Simulation summary

Q: What does PBE+D3(BJ) give for a (11-20)-cut slab of Sr2NF (about 8 Å thick ({110} on the underlying cubic axes), with Cl for the outermost F)?
A: The calculated Eg^dir is 0.770 eV.

Q: What does GLLB-SC give for 3R-WS2?
A: The calculated Eg^dir is 2.272 eV.
In experiments on it, the smallest direct gap is 2.06 eV (3R, 77 K, A exciton transition energy, exciton binding not added).